{"formula": "VInF3", "sg": "Pm-3m", "xc": "r2SCAN+U", "gap slope with pressure [meV/GPa]": -23.1, "calculated gap slope with log volume [eV]": 1.83, "calculated least direct gap slope with log volume [eV]": 1.83, "log moment slope with log volume": 0.09, "hydrostatic bulk modulus [GPa]": 79.3}
{"formula": "CrPSe2S2", "sg": "C2/m", "xc": "r2SCAN+rVV10", "gap slope with pressure [meV/GPa]": -72.9, "calculated gap slope with log volume [eV]": 1.68, "calculated least direct gap slope with log volume [eV]": 1.68, "log moment slope with log volume": 0.14, "hydrostatic bulk modulus [GPa]": 23.0}
{"formula": "Na3In(PO4)2", "sg": "C2/m", "xc": "r²SCAN", "gap slope with pressure [meV/GPa]": 57.3, "calculated gap slope with log volume [eV]": -4.59, "calculated least direct gap slope with log volume [eV]": -4.59, "hydrostatic bulk modulus [GPa]": 80.1}
{"formula": "Y3Ca3N5", "sg": "P-1", "xc": "r²SCAN", "gap slope with pressure [meV/GPa]": -18.3, "calculated gap slope with log volume [eV]": 1.68, "calculated least direct gap slope with log volume [eV]": 1.68, "hydrostatic bulk modulus [GPa]": 91.5}
{"formula": "AlGaRh2Mn2Ti2", "sg": "P-4m2", "xc": "r²SCAN", "gap slope with pressure [meV/GPa]": -8.6, "calculated gap slope with log volume [eV]": 1.29, "calculated least direct gap slope with log volume [eV]": 0.91, "log moment slope with log volume": 0.87, "hydrostatic bulk modulus [GPa]": 150}
{"formula": "C13H16O", "sg": "Cc", "xc": "r2SCAN+rVV10", "gap slope with pressure [meV/GPa]": -114, "calculated gap slope with log volume [eV]": 1.43, "calculated least direct gap slope with log volume [eV]": 1.19, "hydrostatic bulk modulus [GPa]": 12.6}
{"formula": "Cu2CaGeSe4", "sg": "I-42m", "xc": "r²SCAN", "gap slope with pressure [meV/GPa]": 85.8, "calculated gap slope with log volume [eV]": -4.19, "calculated least direct gap slope with log volume [eV]": -5.05, "hydrostatic bulk modulus [GPa]": 48.9}
{"formula": "Cu3Er2CsSe5", "sg": "Cmcm", "xc": "r²SCAN", "remark": "4f levels left out", "gap slope with pressure [meV/GPa]": -43.0, "calculated gap slope with log volume [eV]": 2.20, "calculated least direct gap slope with log volume [eV]": 0.24, "hydrostatic bulk modulus [GPa]": 51.2}
{"formula": "Ba4CaTe5", "sg": "R-3m", "xc": "r2SCAN+rVV10", "gap slope with pressure [meV/GPa]": -64.0, "calculated gap slope with log volume [eV]": 2.17, "calculated least direct gap slope with log volume [eV]": 1.99, "hydrostatic bulk modulus [GPa]": 33.9}
{"formula": "Sr2MgZn2Sn2P4O16", "sg": "P1", "xc": "r²SCAN", "gap slope with pressure [meV/GPa]": -90.4, "calculated gap slope with log volume [eV]": 4.18, "calculated least direct gap slope with log volume [eV]": 3.81, "hydrostatic bulk modulus [GPa]": 46.2}
{"formula": "zinc perrhenate", "sg": "P-3m1", "xc": "r2SCAN+rVV10", "gap slope with pressure [meV/GPa]": -77.8, "calculated gap slope with log volume [eV]": 1.51, "calculated least direct gap slope with log volume [eV]": 0.91, "hydrostatic bulk modulus [GPa]": 19.4}
{"formula": "AgCaP", "sg": "P21/m", "xc": "r²SCAN", "gap slope with pressure [meV/GPa]": 31.6, "calculated gap slope with log volume [eV]": -2.30, "calculated least direct gap slope with log volume [eV]": -2.30, "hydrostatic bulk modulus [GPa]": 73.0}